Calculated properties

1. Si: the Si(001) surface with 3 Cl added and 2 Si removed, structure e0a314: PBEsol energy referenced to the starting point -0.31 eV